Simulation summary

When a (010) slab of orthorhombic Mg2Y2Cu intermetallic [Ibam, #72] (13.5 Å slab) is calculated with LDA, the density of states within about 0.2 eV of the Fermi level is 0.994 states/eV per atom.
When a (010) slab of orthorhombic Y2Rh2Zn intermetallic [Immm, #71] (5.8 Å slab) is calculated with LDA (remark: doubtful), the density of states within about 0.2 eV of the Fermi level is 0.481 states/eV per atom.